HSE predicts that MgLaIrGe2 (C2, no. 5) has a density of states within about 0.4 eV of the Fermi energy of 0.332 states/eV per atom.
GGA-PBEsol gives Hf2FeN (P63/mmc) (on the lattice of Hf2GaN) a density of states within about 0.2 eV of the Fermi energy of 0.482 states/eV per atom, a DOS spin polarization near E_F of -3.53 % and a highest spin magnetic moment among all atomic sites of 1.489 Bohr magnetons.
HSE gives Zr6PdSe2 (P-62m, no. 189) (under 5 GPa pressure) a computed VBM–CBM gap of 0.0 eV.
HSE predicts that Cd2SiO4 (I4/mmm, no. 139) (keeping the Ca2SiO4 lattice) has a computed VBM–CBM gap of 2.3 eV.
HSE gives MnAgIn2Te4 (I-42m, no. 121) a density of states within about 0.2 eV of the Fermi energy of 0.306 states/eV per atom, a DOS spin polarization near E_F of -64.15 % and a highest spin magnetic moment among all atomic sites of 4.393 Bohr magnetons.
vdW-DF2 gives scheelite-type CaMoO4 (I4_1/a, no. 88) (shear strain of +6.75% between the [110] and [001] directions) (remark: doubtful) a hole conductivity effective mass (directional harmonic mean) of 2.386 mₑ.
MACE-MPA-0 (machine-learned potential) gives HfV2N (Cmc2_1, no. 36) a lowest zone-centre optic mode frequency (negative when imaginary) of 78.39 cm^-1.
WC gives Cs2PbZn2S4 (C2/m) an electron band mass of 0.50 mₑ.
SevenNet-l3i5 (machine-learned potential) predicts that TaFeRh6 (P4/mmm, no. 123) has a G_Hill of 79.83 GPa, a VRH-averaged elastic modulus E of 214.7 GPa, an elastic modulus C11 of 375.2 GPa, an elastic modulus C12 of 138.1 GPa, an elastic modulus C13 of 187.0 GPa and an elastic modulus C33 of 302.3 GPa.
HSE06+D3(BJ) predicts that In2Te3 (P3m1, no. 156) (remark: doubtful: it includes the strain energy of another functional's geometry) has a formation energy per atom of -0.1 eV per atom. As measured, In2Te3 (cubic, F-43m) has a formation enthalpy of -191.6 kJ/mol (298 K).
PET-OMat-S+D3(BJ) (machine-learned potential) predicts that SbSeBr (P3m1) has a cell volume per atom of 30 Å³ per atom.
HSE gives ordered Cd0.4Zn0.6S0.4Se0.6 (Imm2, no. 44) a formation energy per atom of -0.8 eV per atom.
r²SCAN predicts that SrCoCuZn (R3m, no. 160) has a cell volume per atom of 21 Å³ per atom.
GGA-PBEsol predicts that Al2InGa5As7Sb (Pm) (+1% uniaxial strain along [001], other dimensions held) has an energy difference ΔE with respect to the unstrained lattice of 0.903 meV/atom and an axial stress under uniaxial loading (tensile positive) of 1.257 GPa.
rSCAN gives HfPdNiAl (F-43m, no. 216) a cell volume per atom of 15 Å³ per atom.
optPBE-vdW gives Ta2V4FeIr (Pm) a density of states within about 0.2 eV of the Fermi energy of 0.719 states/eV per atom.